First-principles data

super-tetragonal BFO, -1.5% axial strain in the [100] direction by SCAN → maximum spin magnetic moment on a single atom 3.941 μ_B; vs measured: unstrained BiFeO3 (perovskite, R3c): ordered moment 3.7 μB (for Fe, neutron diffraction)